Computed values

Crystal & Symmetry & System & Theory & Result \\
\hline
(110) ordered GaP$_{0.5}$Sb$_{0.5}$ surface & I$\bar{4}$2d & t$_{film}$ = 8.2 Å & r²SCAN & surface formation energy 0.69 J/m² \\
PtRh$_{2}$Nb & P4/mmm & neutral Pt monovacancy (V$_{Pt}$), 32-atom supercell & r²SCAN & average outward breathing displacement of the defect's nearest neighbours -0.051 Å; max. displacement of host atoms 0.088 Å \\
HfTa5C6 & C2/m & - & r²SCAN+SOC & density of electronic states g(E) within roughly 0.4 eV on either side of the Fermi level 0.267 states/eV per atom \\
Y4SnSbSeS & P2/m & - & vdW-DF2 & density of electronic states g(E) within roughly 0.4 eV on either side of the Fermi level 0.341 states/eV per atom; mixing energy relative to Y$_{4}$SnSbSe$_{2}$ and Y$_{4}$SnSbS$_{2}$ in the P2/m structure 1.107 meV per atom \\